Computed values

| crystal | space group | theory | electronic density of states near the Fermi level (within about 0.4 eV) [states/eV per atom] |
|---|---|---|---|
| Y<sub>3</sub>Sc<sub>2</sub>InP<sub>6</sub> | P3m1, #156 | r²SCAN+D3(BJ)-ATM | 0.115 |